Calculated properties

crystal  space group  case  method  remark  result
cubic BN  F-43m  B_i, total magnetization (μB): 1 for q = +2, 0 for q = +1  DD-r2SCAN  one charge is never the lowest (negative U)  (2+/1+) CTL above the VBM 1.61 eV; (2+/1+) CTL below the CBM 5.07 eV
initial complex formed between Al(CH3)ClF and HF in the gas phase before protolytic cleavage to AlClF2 and CH4  -  in the singlet electronic state  ωB97X-D3(BJ)  -  distance between the H and C atoms that become bonded in the reaction 3.62 Å; hydrogen-carbon bond order from Mayer analysis for the bond that the reaction forms 0.00
Si  -  Ge_Si–Te_Si complex, total magnetization (μB): 0 for q = +2, 1 for q = +1  DD-r2SCAN  such values missed their lab check  vertical transition energy for radiative electron capture, initial charge state +2 0.43 eV; vertical defect-to-conduction-band transition energy, initial charge +1 0.49 eV; vertical optical emission energy, defect to valence band, charge +1 before capture 0.66 eV; vertical absorption energy for exciting a valence band electron to the defect at charge +2 0.72 eV
the reaction Ni(CH2CHCH2)(Cp)* → Ni(CH2CCH2)(Cp)* + H* on Ni-terminated δ-Ni2Si(100) (axes b < a < c) precovered with 13.4 Si per nm²  -  1.05 nm² cell  harmonic transition-state theory on RPBE//rev-vdW-DF2  the surface itself rearranges; may be too fast, as any rise to the separated fragments isn't counted  log10 of the rate constant of the forward reaction in s⁻¹ at 200 °C -10.2; log10 of the rate constant of the forward reaction in s⁻¹ at 300 °C -6.0; log10 of the rate constant of the forward reaction in s⁻¹ at 400 °C -3.0; log10 γ at 300 °C, γ = reaction probability per gas-surface collision -16.4
W substituting for Ni at the Σ9 (221)[1-10] symmetric tilt grain boundary in CsCl-type NiAl  -  solute coverage of one atom per 0.74 nm²  r2SCAN meta-GGA  not checked against measurements; the cut leaves faces that lie above the crystal's plain ones  change in ideal work of separation per segregant atom, Rice-Wang thermodynamic model, segregant remaining at its as-fractured site (negative if embrittling) 0.76 eV; change in work of separation per unit area (solute left in its as-cleaved position) 0.16 J/m²; surface segregation energy from a substitutional site in bulk NiAl, solute left at its as-cleaved site (negative if bound) -0.03 eV
Dy2O3  Ia-3  Ca on Dy's site, on the 8a site with 6 O neighbours at a mean 2.28 Å  HSE06 hybrid DFT  -  off-center distance of the Ca dopant, charge state +1 0.10 Å
bare β-Si3N4 (10-10) surface  -  Si atom (in Cl2Si; bonded to 2 Cl, and to 2 N of the surface) of reacted SiCl4 (split into Cl2Si (on N) and 2 × Cl (on Si)), adsorbed at an areal density of 0.76/nm²  PBEsol ΔSCF on r2SCAN+rVV10 geometries  its lab check passed, but had no case like this; other products may be lower  Si 2p3/2 core-level binding energy (CLBE, from the surface's pre-adsorption vacuum level, aligned to one measured peak) 108.33 eV; Si 2p3/2 BE shift from the substrate signal 1.05 eV
indium phosphide (InP)  -  N_P–V_P complex, charge +1, C1 symmetry, local vibrational mode: the highest of 3, mainly a stretch of In-N  r2SCAN meta-GGA  the structure may be metastable in r2SCAN  mode kinetic energy fraction on the defect N 0.94; mode kinetic energy fraction on In at 2.17 Å from the defect's N 0.04; angle between ⟨111⟩ and the displacement of the defect N atom 22 degrees
amorphous In-Ga-Zn oxide (In:Ga:Zn = 4:2:3)  -  In atom (bonded to 6 O; 2.85 Å from the defect) at interstitial H (charge +1; as a hydroxyl; nearest metals In at 2.6 Å, In at 2.7 Å, In at 2.8 Å, In at 2.9 Å and Ga at 3.1 Å)  r2SCAN meta-GGA  such values missed their lab check, which had only other elements; a learned potential made the glass  quadrupole coupling constant C_Q of ¹¹⁵In 139 MHz; quadrupolar asymmetry parameter ηQ 0.61
bare h-La2O3(0001)  -  O atom (in OH; bonded to H, and to 2 La of the surface; accepting an H bond from O) of reacted H2O2 (split into 2 × OH (on La)), adsorbed at an areal density of 0.83/nm²  HSE06 ΔSCF on r2SCAN+rVV10 geometries  its lab check passed, but had no case like this; the substrate's O line converged slowly; other products may be lower; a little less sure, as it converged slowly  O 1s BE shift from the substrate signal 2.03 eV
α-cristobalite SiO2(101) with a single-silanol surface concentration of 4.9 × 10¹⁴ cm⁻²  -  reaction O-SiCl3* + H2O + pyridine → O-SiCl2(OH)* + pyridine·HCl (co-reactant's ligand exchange; following O-H* + SiCl4 → O-SiCl3* + HCl; the grafted Si is bonded to one O of the surface), cell area 1.63 nm²  r2SCAN+rVV10  the saddle covers only a later part of the step  TS bond length of the new Si-O bond 1.64 Å; saddle-point distance R(O···H) of the bond broken in the reaction 4.43 Å; saddle-point distance R(Si···Cl) of the bond broken in the reaction 2.75 Å
aluminum nitride (AlN)  -  Os_Al, charge +2, spin 1/2, about Cs symmetry, nucleus: N with 1 Os at 1.94 Å and 3 Al at 1.94 to 1.95 Å, 1.94 Å from the atom with the most spin  HSE06 hybrid DFT  -  ¹⁴N isotropic hyperfine coupling constant -0.69 MHz; nitrogen-14 anisotropic hyperfine parameter (A∥ − a)/2 1.62 MHz; N↑ − N↓ in the atom's Voronoi cell 0.018 electrons; p contribution to the site's PAW-sphere spin magnetisation 0.006 electrons
amorphous 4:1:1 indium-gallium-zinc oxide  -  O atom (bonded to 2 In and 1 Ga; 2.86 Å from the defect) at interstitial H (charge +1; as a hydroxyl; nearest metals Zn at 2.4 Å, Zn at 2.5 Å, In at 2.6 Å, Ga at 2.6 Å and Ga at 2.8 Å)  LAK on r2SCAN geometries  such values missed their lab check; a learned potential made the glass  ¹⁷O QCC (C_Q) 4.08 MHz
polar orthorhombic (Pca21) HfO2 with Sc on 12.5% of the cation sites and compensating vacancies on 3.12% of the O sites  -  clamped to the polar phase's (111) plane at +2% biaxial strain, in its own lowest orientation, one quasi-random Hf28Sc4O62 cell  r2SCAN+rVV10  -  Bader charge of Sc (average) 2.13 e; Bader charge of Hf (average) 2.72 e; Bader charge of O (average) -1.37 e
an O vacancy with added NH near the interface of amorphous ZrO2 on amorphous Al2O3  -  0.1 Å into the amorphous Al2O3 from interface 1  HSE06 hybrid DFT  one site in one model; includes a wider rearrangement of the stack; a lower structure may be missing; not checked against measurements  binding energy (positive if bound) relative to a free NH radical, charge +2 before and after 1.93 eV; NH binding energy Eb (free-radical reference, EF at the a-ZrO2 VBM, positive = bound) 1.93 eV; BE vs. free NH radical (mid-gap EF in a-ZrO2, positive = bound) 3.68 eV
cubic nickel silicide (NiSi2)  Fm-3m  migration of the Ta interstitial  optB86b-vdW on r2SCAN geometries  not checked against measurements; a lower path may be missing  migration energy for three-dimensional diffusion 4.83 eV; dissolution energy of Ta at the rate-limiting saddle point (reference: bulk tantalum) 5.25 eV
Re_Ti substitutional defect in amorphous TiB2  -  avg. over sites  r2SCAN meta-GGA  not checked against measurements; a learned potential made the glass; some hops differ from the host atom's; sites were chosen for an easy hop of the host's atom  defect-pair binding energy with a neighbouring V_Ti (positive: attractive, negative: repulsive) -0.03 eV; ΔEa vs Ti self-diffusion, vacancy hop (barrier difference − binding) 0.65 eV
gas-phase dissociative electron attachment e⁻ + Sc(NEtMe)2(OH) → Sc(NEtMe)2 + OH⁻  -  -  PBE0-D3(BJ)//ωB97X-D3(BJ)  not checked against measurements  0 K thermochemical limit for the reaction 3.77 eV
layered hexagonal Al0.67Sc0.33N (layers constrained to be planar) co-doped with 8.33% Zn on the cation sublattice and 8.33% O on the anion sublattice  -  fully relaxed, single Al28Sc16Zn4N44O4 SQS  GGA-PBEsol  not checked against measurements  energy relative to the wurtzite phase 57.1 meV per formula unit
CH2C(CH2)N* → CH2C(CH)N* + H* on η2-CuAl(001) (Al/Cu-terminated, axis convention b < c < a)  -  -  harmonic transition-state theory on rev-vdW-DF2  this method missed its lab check on barriers  log10 of the rate constant of the forward reaction in s⁻¹ at 200 °C -6.6; log10 of the rate constant of the forward reaction in s⁻¹ at 300 °C -3.1; log10 of the rate constant of the forward reaction in s⁻¹ at 400 °C -0.7
formation of HCO* and OH* from HCOOH* on ruthenium (0001) precovered with C2H5 at an areal density of 4.9 × 10¹⁴ cm⁻²  -  supercell area of 1.02 nm²  optB88-vdW//rev-vdW-DF2  the same calculation in rev-vdW-DF2 missed its lab check on clean surfaces' barriers; the layer has a lower arrangement that the search missed; the search may have missed a lower arrangement of the layer  forward barrier Ea,fwd, referenced to the adsorbed reactant 0.24 eV; activation energy of the reverse reaction from the separately adsorbed products 0.59 eV; transition-state energy relative to that on the clean surface, both referenced to the gas phase 0.12 eV
amorphous indium-zinc oxide (5:1 In:Zn)  -  O atom (bonded to 3 In; 3.80 Å from the defect) at interstitial H (charge +1; as a hydroxyl; nearest metals In at 2.6 Å, In at 2.7 Å, In at 2.8 Å, In at 2.9 Å and In at 3.0 Å)  HSE06 on r2SCAN geometries  such values missed their lab check; a learned potential made the glass  ¹⁷O QCC (C_Q) 5.02 MHz
a single Zr adatom at a close-packed step of Ag(100)  -  -  transition-state theory on r2SCAN+rVV10  this method missed its lab check on barriers; the adatom is metastable, as it's lower once it enters or rearranges the surface; functionals disagree on its spin  terrace diffusion hop rate per path at 25 °C 720 s⁻¹; terrace diffusion hop rate per path at 100 °C 61000 s⁻¹; terrace diffusion hop rate per path at 250 °C 9.6e+06 s⁻¹; terrace diffusion hop rate per path at 400 °C 1.6e+08 s⁻¹
Pt at the coincidence interface of Mo(110) with TiN(001)  -  one solute atom per 0.84 nm², matched at 12:10 surface cells, rotated by 26.2°, TiN strained by -1.9% and -4.1%  GGA-PBEsol  the same calculation in r2SCAN missed its lab check; an idealized interface, with no sites tried inside the TiN; the fracture surfaces are metastable  Rice-Wang ΔW_sep per solute, solute retained on the cleaved Mo surface (< 0 embrittling) -0.65 eV
hydrogen interstitial (H_i) in amorphous In-Sn oxide with In:Sn = 5:1  -  mean over samples, Fermi level at the conduction band minimum, against ½H2  r2SCAN meta-GGA  a learned potential made the glass; not checked against measurements  minimum formation energy among the sites for charge +1 -1.88 eV; defect formation energy at the lowest-energy site (q = -1, only the hydride counted for q = -1) 1.28 eV
c-In2O3  -  Ga_In–Zn_In complex, charge 0, spin 1/2, on the In site with 6 O at a mean 2.18 Å and the In site with 6 O at a mean 2.19 Å, about C1 symmetry, nucleus: In with 6 O at 2.13 to 2.21 Å, 2.21 Å from the atom with the most spin  r2SCAN on HSE06 geometries  a lower, rearranged state exists  CQ(¹¹⁵In) -128 MHz; N↑ − N↓ in the atom's Voronoi cell -0.008 electrons
4H-SiC  P63mc  As on Si's site next to interstitial H, on the quasi-cubic site of Si, net spin 0 μB at charge +2 and 1 μB at charge +1, in a metastable form at charge +2  HISS  one charge is never the lowest (negative U); the pair isn't bound at some charges; such values missed their lab check  relaxation energy in charge state +2, from the equilibrium geometry of charge state +1 1.59 eV
Zn at the Σ3 (112)[1-10] symmetric tilt grain boundary in bcc W  -  one solute atom per 0.74 nm²  r2SCAN meta-GGA  not checked against measurements  surface binding energy of the solute relative to a substitutional site in bulk W, negative for binding, at the most stable site on either fracture surface -1.77 eV
amorphous 2:3:1 indium-gallium-zinc oxide  -  O atom (neighbours Ga at 1.87 Å (which has 4 O), Ga at 1.87 Å (4 O), Ga at 1.92 Å (4 O)), non-defective cell, melt-quench realization 8  HSE06 ΔSCF on r2SCAN geometries  not checked against measurements; a learned potential made the glass  O 1s core-level binding energy shift relative to the O average in the defect-free film 0.68 eV
Al(CH3)2 adsorbed on Al/Ir-terminated IrAl(110) precovered with 7.8 Cl per nm²  -  1.02 nm² cell  rev-vdW-DF2  -  Al–C bond length in the adsorbate 1.96 Å; C–H bond length in the adsorbate 1.10 Å
the reaction CHCHCCH(O)CH2CH2CC* → CCHCCH(O)CH2CH2CC* + H* on Ir(100)  -  -  RPBE//rev-vdW-DF2  -  forward barrier Ea,fwd, referenced to the adsorbed reactant 1.03 eV
ordered Hf0.5Zr0.5O2  Pc  V_O–H_i complex, O site, CN = 2 Hf + 1 Zr, ⟨d⟩ = 2.11 Å, M = 0 μB (q = +3) and 1 μB (q = +2)  DD-r2SCAN  one charge is never the lowest (negative U); the pair isn't bound at some charges  offset ΔQ of the potential energy curve minima for charge states +3 and +2 3.58 amu^½ Å; largest atomic displacement between the +3 and +2 charge states 0.23 Å